Li6Mg3Tl (P2_1/m, No. 11); r2SCAN; ⟨V_Bader⟩(Li) 4.2 Å3; ⟨V_Bader⟩(Mg) 39.7 Å3; ⟨V_Bader⟩(Tl) 53.8 Å3
Eu3Cu8Sn4 (P63mc), 119Sn Mössbauer spectrum; r2SCAN; mean IS (vs. CaSnO3 or SnO2) 1.67 mm/s
Mn2Sn(PO4)3 (R-3c, No. 167); r²SCAN+U; ⟨V_Bader⟩(Mn) 9.0 Å3; ⟨V_Bader⟩(Sn) 11.1 Å3; ⟨V_Bader⟩(P) 2.9 Å3; ⟨V_Bader⟩(O) 15.2 Å3
Ba2LuWO6 (R-3m, No. 166); r²SCAN+U; tungsten 5d occupation number per atom 3.2; band center ε_5d − E_VBM of occupied W states -5.41 eV; oxygen 2p occupation number per atom 5.0; band center ε_2p − E_VBM of occupied O states -4.27 eV
Tl4As2O7 (P-3m1, No. 164); r2SCAN; thallium 6s occupation number per atom 1.7; band center ε_6s − E_VBM of occupied Tl states -2.80 eV; thallium 6p occupation number per atom 0.7; band center ε_6p − E_VBM of occupied Tl states -2.92 eV; arsenic 4s occupation number per atom 0.5; band center ε_4s − E_VBM of occupied As states -8.69 eV
LiZnI3 (P-1, No. 2); r²SCAN+rVV10; electron effective mass m* 0.77 m_e
tetragonal cesium perrhenate (I4_1/amd, No. 141); r2SCAN; principal component of the electric field gradient at the cesium site -8.54 ×10²¹ V/m²; η_Q(Cs) 0.00; absolute value of eQV_zz/h at the cesium nucleus 0.709 MHz; highest NQR transition frequency for Cs 0.152 MHz; principal component of the electric field gradient at the rhenium site 1.84 ×10²¹ V/m²; η_Q(Re) 0.00
Ti10Sb6P (P-31m, No. 162); r2SCAN; formation enthalpy -0.7 eV/atom
W2Se3S (P-6m2); r²SCAN+rVV10; rate of change of the band gap with pressure -14.9 meV/GPa; calculated dE_g/d ln V 0.59 eV; calculated volume deformation potential of the minimum direct band gap -1.17 eV; bulk modulus of elasticity 39.8 GPa
TiNiRh2 (P4/mmm, No. 123); r2SCAN; elastic constant C11 347 GPa; elastic constant C12 165 GPa; elastic constant C13 181 GPa; elastic constant C33 323 GPa; elastic constant C44 151 GPa; elastic constant C66 162 GPa
Pd4In3Ga (R3); r2SCAN; shear modulus 38.4 GPa; Young's modulus 105 GPa; Poisson's ratio 0.36; mass per unit volume 10.2 g/cc; bulk modulus of elasticity 126 GPa; elastic anisotropy (universal index) 0.26
Sr5SnSi2 (I4/mcm, No. 140); r2SCAN; calculated band gap in the presence of spin-orbit coupling 0.00 eV
CuCrTiS4 (Imma); r2SCAN; B/G ratio 2.27; speed of sound (longitudinal) 6.24 km s⁻¹; transverse speed of sound 3.29 km s⁻¹; average acoustic velocity 3.67 km s⁻¹; θ_D 421 K; κ_ph,min 1.1 W m⁻¹ K⁻¹
C11H13NO (P21); r²SCAN+rVV10 shifted to the HSE06 gap; direct-transition absorption onset at α = 1 × 10⁴ cm⁻¹ 4.31 eV; calculated blueshift of the absorption onset from the bandgap 0.12 eV; direct-transition absorption onset at α = 10 × 10⁴ cm⁻¹ 4.32 eV; direct contribution to the absorption coefficient at 589 nm 0.00 per μm; ideal solar cell efficiency for a 0.5 μm thick absorber with direct absorption only 0.0 %
KTa(PO4)2 (P-3, No. 147); r2SCAN; formation enthalpy -2.7 eV/atom
MnSn2Te4 (C2/m, No. 12); r²SCAN+rVV10; bulk modulus K 39 GPa
CoMnO3 (R-3, No. 148); r²SCAN+U; elastic constant C11 352 GPa; elastic constant C12 138 GPa; elastic constant C13 124 GPa; elastic constant C33 282 GPa; elastic constant C44 67.8 GPa; elastic constant C14 6.0 GPa
HfNiRhZn (I-4m2, No. 119); r2SCAN; electronic density of states N(E_F) with SO coupling 0.31 per eV per atom; atomization energy per atom with SOC 4.95 eV/atom
Na2CoPd2O6 (C2/m, No. 12); r²SCAN+U shifted to the HSE06 gap; calculated blueshift of the absorption onset from the bandgap 0.08 eV; direct-transition absorption onset at α = 10 × 10⁴ cm⁻¹ 2.74 eV; direct contribution to the absorption coefficient at 589 nm 0.00 per μm; ideal solar cell efficiency for a 0.5 μm thick absorber with direct absorption only 17.0 %
CsKPaCl6 (P-31c, No. 163); r²SCAN+rVV10; principal component of the electric field gradient at the cesium site 3.60 ×10²¹ V/m²; η_Q(Cs) 0.00; absolute value of eQV_zz/h at the cesium nucleus 0.299 MHz; highest NQR transition frequency for Cs 0.064 MHz; principal component of the electric field gradient at the potassium site 1.85 ×10²¹ V/m²; η_Q(K) 0.00
CaSnSe2F (P4/nmm, No. 129); r²SCAN+rVV10; volume 22 A^3/atom
Nd2Fe15Al2 (R-3m, No. 166); r2SCAN; bulk modulus K 117 GPa
C5H5AgN2O4 (C2/c, No. 15); HSE06; calculated VBM–CBM gap 4.0 eV
CsInGe (P4/nmm, No. 129); r2SCAN; mean imaginary part of the interband dielectric function from 800 to 2500 nm 4.6